crystal & space group & functional & remark & highest Γ-point phonon frequency [cm⁻¹] \\
\hline
Cu$_7$GaSi$_2$ & I4/mmm, tetragonal & MACE-MPA-0 (machine-learned potential) & without LO-TO splitting & 325 \\